Calculations on TiCuCsSeS2 (C222_1) with r²SCAN+rVV10 yield a bulk elastic modulus of 23 GPa.
Calculations on the (010) surface of Nd7VO4Se8 (Pbam) with r2SCAN yield a r2SCAN-calculated energy of nondissociative adsorption of CH4 of -0.28 eV.
With HSE06, we obtain for RhEr2K3S6 (C2/m) (remark: 4f levels left out) a calculated energy band gap of 2.82 eV.
Calculations on AlY3N(110) (Pm-3m) with r2SCAN yield a work function φ of 2.63 eV.
With r2SCAN, we obtain for AgCu2Na2KAs2 (C2/m) an average volume per atom of 21.6 A^3/atom.
With HSE06, as a correction to r²SCAN+rVV10, we obtain for Cs6Sb2Se7(100) (P2_1) an E_vac − E_VBM (HSE06) of 3.52 eV and a depth of the HSE06 conduction band edge below the vacuum level at the most stable surface of 1.29 eV.
Calculations on CoSc3Sb2 (Pnma) with r2SCAN yield a largest local moment of 0.72 μ_B, a net magnetization of 0.00 T, an abs((N_↑ − N_↓)/(N_↑ + N_↓)) at EF of 0.00 % and a ferromagnetic stabilization energy relative to the lowest competing magnetic order of -6 meV per magnetic atom.
Calculations on La16TbIr15O48 (P1) with r²SCANh yield an average volume per atom of 12.8 A^3/atom.